Calculations on CuAu-type MgIn (-2% isotropic strain within the (110) plane) with AM05 (remark: without LO-TO splitting) yield a highest phonon wavenumber at q = 0 (without LO–TO splitting) of 225 cm^-1. Calculations on ZrTi3Si4 (Pm) (uniaxial strain ∥ [010]: -3%) with MACE-MPA-0 (machine-learned potential) yield a strain-induced change in total energy of 8.749 meV atom⁻¹ and an axial stress under uniaxial loading (tensile positive) of -5.768 GPa. With SevenNet-0 (machine-learned potential), we obtain for Ni2V2N (P4/mmm) a bulk modulus B0 of 221 GPa. With GGA-PBE, we obtain for Pb2ZrTiO6 (PZT 50/50) (Pmm2) (-1.5% isotropic strain within the (100) plane) a longest Pb bond length in the first coordination shell of 2.639 angstrom and a lattice strain perpendicular to the (100) planes of 1.185 %. Calculations on BiSbSTe2 (R3m) with DFT-LDA (remark: doubtful: the gap is so narrow that the bands may be crossed or inverted) yield a calculated band-gap energy of 0.14 eV. With HSE06@PBE, we obtain for GeSiO4 (P2_1/c) (uniaxial strain ∥ [010]: +1%) a calculated band-gap energy of 4.93 eV. With WC, we obtain for Ag2Cu3NiSn2 (Pm) (remark: doubtful: it includes the strain energy of another functional's geometry) a formation energy from the elements of 0.05 eV atom⁻¹. With PBE+D3(BJ), we obtain for Re3VS5Se3 (P3m1) a mean atomic volume of 17.4 Å^3/atom. With PW91, we obtain for MoFeIr2B2 (Pmn21) a DOS within ~0.4 eV of EF of 0.550 states/eV per atom, a degree of spin polarisation around EF of -5.40 % and a largest on-site spin moment of 2.417 μ_B. Calculations on CSi3 (R3m) (-1.2% isotropic strain within the (0001) plane) with GFN1-xTB (tight binding) yield a mean atomic volume of 16.0 Å^3/atom. Calculations on Sb2SSeTe (R3m) (-2.25% isotropic strain within the (0001) plane) with PBE+D3(BJ) yield a strain-induced change in total energy of 8.300 meV atom⁻¹ and an average in-plane stress (tensile positive) of -2.226 GPa. With r²SCAN, we obtain for Ag2AlInTe4 (I-4) (+1.6% isotropic strain within the (001) plane) a lattice strain perpendicular to the (001) planes of -2.212 %. With SCAN, we obtain for CaPbHf2O6 (P4/mmm) (remark: doubtful: it includes the strain energy of another functional's geometry) a formation energy from the elements of -3.21 eV atom⁻¹. Calculations on CdZn2Ga2O6 (R3m) with MACE-MPA-0+D3(BJ) (machine-learned potential) yield a shear modulus (VRH average) of 32.93 GPa, an E_Hill of 91.90 GPa, an elastic stiffness c11 of 189.7 GPa, an elastic stiffness c12 of 131.6 GPa, an elastic stiffness c13 of 102.9 GPa and an elastic stiffness c33 of 269.3 GPa. With RPBE, we obtain for Ga2AlNSb2 (I-4m2) a mean atomic volume of 23.5 Å^3/atom. Calculations on a two-dimensional (2D) nanosheet of PbSe (lead selenide) (in-plane εxx = εyy = +1.2%) with GGA-PBEsol yield an electron affinity (EA) of 3.35 eV. Calculations on VSnSe4 (P2/m) with PBE+D3(BJ) yield a magnetization M of 0.00 μB per atom. With r²SCAN, we obtain for SrRh2 (Fd-3m) (remark: without LO-TO splitting) a highest phonon wavenumber at q = 0 (without LO–TO splitting) of 214 cm^-1. Calculations on GeSi3 (Cmcm) (uniaxial strain ∥ [001]: +1.5%) with GFN1-xTB (tight binding) yield a strain-induced change in total energy of 1.770 meV atom⁻¹ and an axial stress under uniaxial loading (tensile positive) of 1.659 GPa. With PET-OMAD-S (machine-learned potential), we obtain for HfZr2N3 (Cm) a lowest ω_opt(Γ) (< 0 if imaginary) of 125.6 cm^-1. With MACE-MPA-0 (machine-learned potential), we obtain for Mn2SeTe (R-3m) a mean atomic volume of 22.0 Å^3/atom. Calculations on a two-dimensional (2D) nanosheet of CoCl2 (cobalt chloride) (uniaxially strained by +1% along a shortest lattice vector) with r²SCAN yield a largest on-site spin moment of 2.633 μ_B. Calculations on Ta3Si5 (P4/mmm) (at 10 GPa) with GGA-PBEsol yield a mean atomic volume of 14.1 Å^3/atom. With r2SCAN+rVV10, we obtain for As2Te3 (arsenic telluride) (C2/m) (remark: doubtful) a hole effective mass (harmonic mean over directions) of 0.175 m0. Experiment gives it a hole mass of 0.5 m_e. Calculations on Hf2ZrCN2 (C2) (ordered variant in Imm2) with PET-OMat-S (machine-learned potential) yield a mean atomic volume of 12.1 Å^3/atom. Calculations on orthorhombic silicon diselenide (ε_biax = +1% in the (100) plane, all other strains zero) with r2SCAN+D3(BJ) yield a ⟨dNN⟩ of 2.285 angstrom, a shortest center-to-vertex distance in the Si coordination polyhedron of 2.285 angstrom and a longest Si bond length in the first coordination shell of 2.285 angstrom. With PET-OMat-S (machine-learned potential), we obtain for Sn3Si5 (P-43m) a shear modulus (VRH average) of 37.94 GPa, an E_Hill of 94.18 GPa, an elastic stiffness c11 of 97.30 GPa, an elastic stiffness c12 of 42.29 GPa and an elastic stiffness c44 of 47.07 GPa. With r2SCAN+D3(BJ), we obtain for B2NP (Cmm2) (at 3 GPa) a lattice parameter a of 2.811 angstrom, a lattice constant b of 6.744 angstrom, a lattice parameter c of 4.999 angstrom, a ρ of 2.334 g/cm3, a ⟨dNN⟩ of 1.551 angstrom and a shortest center-to-vertex distance in the B coordination polyhedron of 1.448 angstrom. With PBE+D3, we obtain for Sn2GeSb (Cm) a bulk modulus B0 of 52 GPa. With PBE+D3, we obtain for InLiO (P4/mmm) a DOS within ~0.4 eV of EF of 0.168 states/eV per atom. With DFT-LDA, we obtain for W2TeO9 (Cmmm) (strained +1.5% in shear between [100] and [001]) a calculated band-gap energy of 0.48 eV. With PBE+D3(BJ), we obtain for TiCl4 (titanium tetrachloride) (P2/c) a static dielectric constant κ of 7.1.